We ran PET-OMat-S (machine-learned potential) on C15 HfNi₂ (No. 227) and found that its energy of formation is -0.48 eV per atom.